Calculated properties

Within r²SCAN, an O atom (of a hydroxyl; neighbours Zn at 1.97 Å (which has 4 O), Zn at 2.17 Å (4 O), In at 2.20 Å (5 O); H at 0.970 Å; 0.97 Å from the defect) at interstitial H (charge +1; as a hydroxyl; nearest metals Zn at 2.4 Å, In at 2.6 Å, Zn at 2.6 Å, Zn at 2.8 Å and In at 2.9 Å) in amorphous InGaZnO4 of low density (5.24 g/cm³) (remark: such values missed their lab check; a learned potential made the glass) is found to have a ¹⁷O C_Q of -6.39 MHz and a η_Q of 0.47.